Simulation summary

crystal; space group; system; functional; remark; strong optical absorption onset E_onset at 10 μm⁻¹ [eV]; reflectance R at λ = 589 nm [%]; RI at 589 nm; imaginary refractive index (589 nm); RI at 193 nm; imaginary refractive index (193 nm); expt.
LiBi2NbO6; R3; R3 order with 40% unlike pairs; hybrid DFT (HSE06); doubtful: a label or description may not fit the structure that was computed; 3.918; 18.56; 2.514; 0.000; 2.546; 1.722; -
trigonal Ba3As2S8; P-3m1; (0001) plane strained biaxially by +1.5%, remaining dimensions unchanged; DFT (r2SCAN); -; 3.388; 18.54; 2.512; 0.024; 2.319; 1.639; -
triclinic ZnGa2S2TeSe; P1; -; DFT-LDA; -; 2.270; 30.94; 3.484; 0.267; 1.822; 2.201; -
orthorhombic AgCNS; Pnnm; -; DD-r2SCANH; -; 5.438; 10.04; 1.928; 0.000; 2.872; 0.955; -
rhombohedral CaSnC2O6; R-3; -; DFT (PBEsol); -; 3.549; 12.38; 2.086; 0.000; 2.202; 0.996; -
monoclinic CsTaN2O8; C2/m; -; hybrid DFT (HSE06); -; 4.923; 8.291; 1.809; 0.000; 1.551; 0.763; -
moissanite-6H (SiC); -; strained +1.5% in shear between [1-100] and [11-20]; DFT (PBEsol); -; 4.447; 22.96; 2.840; 0.000; 3.851; 1.979; unstrained SiC (6H, P63mc): refractive index 2.53 (at 2431 nm, interference)
monoclinic Al2SeSCl2; Pm; [010] axis strained by +2.4%, remaining dimensions unchanged; r2SCAN+D4; -; 4.846; 11.95; 2.057; 0.000; 2.514; 1.613; -
NaGaTe2; P-4m2; +1% biaxial strain in the (001) plane; HLE17; -; 2.681; 21.54; 2.724; 0.142; 2.214; 1.561; -
monoclinic AuCl3; P21/c; -; rev-vdW-DF2; -; 1.537; 28.36; 2.244; 1.416; 2.005; 0.271; -
Cs2LiAlH6; Fm-3m; on the lattice of Rb2LiAlH6; DFT (r2SCAN); -; 5.033; 11.96; 2.057; 0.000; 2.815; 1.544; -
tetragonal HfZr3O8; I-42m; (100) plane strained biaxially by +1.5%, remaining dimensions unchanged; DFT (r2SCAN); -; 5.002; 15.13; 2.273; 0.000; 2.983; 1.057; -
xenotime-type LuAsO4; -; -; DFT (r2SCAN); -; 5.828; 9.690; 1.904; 0.000; 2.360; 0.336; -
rhombohedral Sc4Si3GeO14; R-3m; -; hybrid DFT (HSE06); -; 6.549; 9.956; 1.922; 0.000; 2.440; 0.110; -
Y5AgSe8; I-4; -; DFT (PBEsol); -; 1.990; 39.61; 4.297; 0.635; 1.777; 2.253; -
orthorhombic Mg3OSe2; Immm; -; DFT (r2SCAN); -; 4.290; 17.52; 2.440; 0.011; 2.932; 1.742; -